Computed values

* a-SiO2 with OH coverage of 4.1 nm⁻², surface O atom (bonded to Si, and to Ga of the adsorbate; level with the adsorbate-free surface's top heavy atom; one of 2 alike) beside the adsorbed product of the step O-H* + O-GaEt2* → (O)2GaEt* + C2H6 (earlier: GaEt3 binds at O-H and loses Et as C2H6), θ = 0.69 nm⁻²: r2SCAN+rVV10 (remark: one small patch, and a learned potential made the glass; the surface is metastable, as it has a lower form; the product may have lower forms) bond length O-Si 1.59 Å, bond length O-Ga (to the adsorbate) 1.79 Å
* NH2(ads) → NH(ads) + H(ads) on CoSi(100) with mixed Co/Si termination: RPBE//rev-vdW-DF2 (remark: not checked against measurements) reaction energy (each species adsorbed separately) 0.79 eV
* single Si vacancy in the near-interface region of HfO2 on (001)-oriented Si, 0.3 Å into the Si from interface 1, the upper (001) face of Si against HfO2, at a site bonded to 2 O + 2 Si: HSE06 (remark: one site in one model; one charge is only metastable; includes a wider rearrangement of the stack; not converged with the cell's size; this method missed its lab check) transition level above valence band of amorphous HfO2 (-2/-3) 3.74 eV, transition level below conduction band of amorphous HfO2 (-2/-3) 1.81 eV
* dissociative electron attachment to gas-phase TaH2Cl yielding TaH2⁻ + Cl: CCSD(T)//ωB97X-D3(BJ) (remark: not checked against measurements; a ground state's spin is unsure) thermochemical threshold energy at 0 K 4.19 eV
* clean AlN(10-10) with adsorbed SiH4, coverage 1.08 per nm², reacted: split into SiH3 (on N) and H (on Al), 1 Si-H bond opened: RPBE-D3//r2SCAN+rVV10 (remark: not checked against measurements; other products may be lower) reactive adsorption energy from the gas (negative if exothermic) -2.32 eV
* NH3* decomposition to NH2* and H* on the (111) face of rhodium carrying 1.9 acetylacetonate groups per square nanometer, 1.57 nm² cell, acac: acetylacetonate: harmonic transition-state theory on r2SCAN+rVV10//rev-vdW-DF2 (remark: the same calculation in rev-vdW-DF2 missed its lab check on clean surfaces' barriers; any barrier to entering the layer is left out; the slab's lower magnetic state isn't used) log10 of the reaction probability per collision from the gas (300 °C, if the layer doesn't block it) -3.2
* Cu2O (cuprous oxide) in #224, Mn at the Cu position: r²SCAN unpaired electrons (charge +1) 5, unpaired electrons (charge 0) 4, local moment on the Mn atom (charge +1, in its PAW sphere) 4.18 μB, local moment on the Mn atom (charge 0, in its PAW sphere) 3.99 μB
* gaseous Fe(C4H6)(CO)2, name: (butadiene)dicarbonyliron: binary-encounter-Bethe (BEB) theory on Hartree-Fock orbitals with an ωB97M-V threshold (remark: not checked against measurements; Hartree-Fock's electronic state may differ from DFT's; a ground state's spin is unsure) total electron-impact ionization cross section at 50 eV 14.9 Å², total electron-impact ionization cross section at 70 eV 16.4 Å², total electron-impact ionization cross section at 100 eV 16.6 Å², total electron-impact ionization cross section at 200 eV 14.1 Å², total electron-impact ionization cross section at 500 eV 8.79 Å², total electron-impact ionization cross section at 1000 eV 5.47 Å²
* pristine Si(001)(2×1), reaction SiH3Cl(g) → SiH2Cl* + H* (dissociative adsorption) at facing atoms of two dimer rows (bare Si and bare Si), computational cell spanning 2.36 nm^2: transition-state theory on r2SCAN+rVV10 (remark: this method missed its lab check on barriers) log10 of the rate constant of crossing the barrier in s⁻¹ (from the adsorbed state, 800 °C) 11.9, log10 of the rate constant of crossing the barrier in s⁻¹ (from the adsorbed state, 1000 °C) 12.0
* pristine Cu(110): RPBE on r2SCAN+rVV10 geometries work function 4.26 eV
* TiN(111) slab capped by a complete O plane in place of the next N plane, with one O–H bond per three capping O atoms, S atom (in F4S, which has no bond to the surface; bonded to 4 F) of reacted SF6 (split into F4S (with no bond to the surface) and 2 × F (on Ti)), θ = 1.08 nm⁻²: r2SCAN ΔSCF on r2SCAN+rVV10 geometries (remark: not checked against measurements; an idealized termination; other products may be lower; a charge-transfer final state, so the main line may lie higher) core-level S 2p3/2 binding-energy shift (relative to S bonded to 6 F in gaseous SF6, after adding the adsorbate-free surface's work function) -8.19 eV, final-state (screening) part of the S 2p3/2 shift (relative to S bonded to 6 F in gaseous SF6, after adding the adsorbate-free surface's work function) -3.95 eV
* Al in Fm-3m, cleavage through a sheet of interstitial N in the (111) plane, 3.63 N per nm² or 1 per 4 primitive cells of the plane, neutral cell, cut between atomic planes 2.30 Å apart: r²SCAN rigid separation energy (at a rigid opening of 0.25 Å) 0.199 J/m², rigid separation energy (at a rigid opening of 0.38 Å) 0.381 J/m², rigid separation energy (at a rigid opening of 0.45 Å) 0.481 J/m², rigid separation energy (at a rigid opening of 0.65 Å) 0.748 J/m², rigid separation energy (at a rigid opening of 0.9 Å) 1.014 J/m², rigid separation energy (at a rigid opening of 1.4 Å) 1.338 J/m²
* amorphous oxide with a metal composition of In:Ga:Zn = 1:1:2, O atom (bonded to 1 In, 1 Ga and 1 Zn at 1.82 to 2.08 Å), quenched sample no. 1, free of defects: r2SCAN with semicore states (remark: such values missed their lab check; a learned potential made the glass) quadrupole coupling C_Q of ¹⁷O 4.87 MHz
* amorphous InGaZnO4, O atom (neighbours In at 2.05 Å (which has 5 O), In at 2.09 Å (6 O), In at 2.16 Å (6 O); 2.6 Å from the defect) at interstitial H (charge -1; as H on metal; nearest metals In at 1.7 Å, Ga at 2.4 Å, In at 2.6 Å, In at 3.1 Å and In at 3.2 Å): r²SCAN (remark: such values missed their lab check; a learned potential made the glass; usually not the lowest form at this charge) quadrupole coupling C_Q of ¹⁷O 4.36 MHz, field-gradient asymmetry η 0.27
* the reaction MoI4(g) + 4/3 BH3(g) → Mo(s) + 4/3 BI3(g) + 2 H2(g): r2SCAN+rVV10//rev-vdW-DF2 (remark: this method missed its lab check, putting depositions too far uphill) electronic reaction energy -0.88 eV, reaction free energy with each gas at 1 bar (200 °C) -1.36 eV, reaction free energy with each gas at 1 bar (300 °C) -1.43 eV, reaction free energy with each gas at 1 bar (400 °C) -1.50 eV
* isolated neutral Pt–Bi diatomic system, lowest-lying state found, measured from the free-atom dissociation limit: scalar-relativistic LDA (remark: not checked against measurements; lacks spin-orbit coupling, which matters here) interaction energy (2 Å apart) -1.414 eV, interaction energy (2.2 Å apart) -3.993 eV, interaction energy (2.4 Å apart) -4.511 eV